Calculated properties

Within ωB97X-D3(BJ), gaseous TiCl4(CO)⁻ (doublet, anion of: carbonyltetrachlorotitanium) is found to have a shortest center-to-ligand Ti-Cl distance of 2.299 angstrom, a longest Ti(center)–Cl(ligand) distance of 2.311 angstrom, a R_Ti–C of 2.359 angstrom, a minimum bond angle θ(C–Ti–Cl) of 78 deg, a largest C–Ti–Cl bond angle of 175 deg and a Cl-Ti-Cl bond angle (min.) of 97 deg.
Within ωB97X-D3(BJ), gaseous TiCl3(NMe2) (name: trichloro(dimethylamido)titanium) is found to have a shortest center-to-ligand Ti-Cl distance of 2.184 angstrom, a longest Ti(center)–Cl(ligand) distance of 2.202 angstrom, a R_Ti–N of 1.813 angstrom, a Cl-Ti-Cl bond angle (min.) of 110 deg, a max. bond angle Cl-Ti-Cl of 112 deg and a θ_Cl-Ti-N of 108 deg.
gaseous TiCl3(dmp) (dmp: 3-dimethylaminopropyl) was studied in PBE0-D3(BJ), where its shortest Ti–Cl bond distance between the central atom and a ligand equals 2.220 angstrom, its longest Ti-Cl bond length, centre to ligand equals 2.237 angstrom, its R(Ti-C), central atom-ligand equals 2.091 angstrom, its R(Ti-N), central atom-ligand equals 2.310 angstrom, its intrinsic atomic orbital charge on the central Ti equals 1.26 e and its Bader charge of the central Ti atom equals 2.04 e.